DFT results

gaseous SiHFCl, name: chlorofluorosilyl radical by ωB97M-V//ωB97X-D3(BJ) -> E(cation, optimized) − E(cation, neutral geometry) -1.22 eV, energy of the optimised anion relative to the vertically formed anion -0.80 eV
gaseous IrCl2Br2, name: dibromodichloroiridium by ωB97M-V//ωB97X-D3(BJ) (remark: a ground state's spin is unsure; spin-contaminated) -> E(cation, optimized) − E(cation, neutral geometry) -0.44 eV, energy of the optimised anion relative to the vertically formed anion -0.93 eV
gaseous IrCp(CO)(OH2), name: aqua(carbonyl)(cyclopentadienyl)iridium by ωB97M-V//ωB97X-D3(BJ) -> E(cation, optimized) − E(cation, neutral geometry) -0.28 eV, energy change of the anion on relaxation from the neutral geometry (anion consists of weakly bound fragments) -1.07 eV
gaseous InOCl, name: chlorooxoindium by ωB97M-V//ωB97X-D3(BJ) -> E(cation, optimized) − E(cation, neutral geometry) -0.22 eV, energy of the optimised anion relative to the vertically formed anion -1.11 eV
gaseous Al(allyl)Me2, name: (allyl)dimethylaluminium by ωB97M-V//ωB97X-D3(BJ) -> E(cation, optimized) − E(cation, neutral geometry) -0.81 eV
gaseous LiCl, name: lithium chloride by ωB97M-V//ωB97X-D3(BJ) -> E(cation, optimized) − E(cation, neutral geometry) -0.28 eV, energy of the optimised anion relative to the vertically formed anion -0.04 eV
gaseous AlCl(NH2)2, name: diamidochloroaluminium by ωB97M-V//ωB97X-D3(BJ) -> E(cation, optimized) − E(cation, neutral geometry) -0.29 eV
gaseous Ga(allyl)Me2, name: (allyl)dimethylgallium by ωB97M-V//ωB97X-D3(BJ) -> E(cation, optimized) − E(cation, neutral geometry) -0.87 eV
gaseous MnCp2, name: bis(cyclopentadienyl)manganese by ωB97M-V//ωB97X-D3(BJ) (remark: a ground state's spin is unsure) -> E(cation, optimized) − E(cation, neutral geometry) 0.00 eV, energy of the optimised anion relative to the vertically formed anion -0.12 eV
gaseous Ir(iPr-amd), name: (N,N'-diisopropylacetamidinato)iridium by ωB97M-V//ωB97X-D3(BJ) -> E(cation, optimized) − E(cation, neutral geometry) -0.17 eV
gaseous BBr3(thf), name: tribromo(tetrahydrofuran)boron by ωB97M-V//ωB97X-D3(BJ) -> E(cation, optimized) − E(cation, neutral geometry) -0.52 eV
gaseous ZnMe(StBu), name: (tert-butanethiolato)(methyl)zinc by ωB97M-V//ωB97X-D3(BJ) -> E(cation, optimized) − E(cation, neutral geometry) -0.14 eV
gaseous TiMeF2, name: difluoro(methyl)titanium by ωB97M-V//ωB97X-D3(BJ) -> E(cation, optimized) − E(cation, neutral geometry) -0.46 eV
gaseous VH2, name: vanadium dihydride by ωB97M-V//ωB97X-D3(BJ) (remark: spin-contaminated) -> energy of the optimised, rearranged cation relative to the vertically ionised molecule -1.61 eV
gaseous nHexNH2, name: hexylamine by ωB97M-V//ωB97X-D3(BJ) -> E(cation, optimized) − E(cation, neutral geometry) -0.80 eV
gaseous AlH(OH), name: hydrido(hydroxo)aluminium by ωB97M-V//ωB97X-D3(BJ) -> E(cation, optimized) − E(cation, neutral geometry) -0.87 eV, energy of the optimised anion relative to the vertically formed anion -0.26 eV